compound; space group; method; hole eff. mass (directional harmonic avg.) [mₑ]; Voigt–Reuss–Hill shear modulus [GPa]; VRH Young's modulus [GPa]; C11 [GPa]; C12 [GPa]
Mg₅HgSe₄Te₂; P3m1; GGA-PBEsol; 0.339; 12.97; 35.38; 62.30; 36.67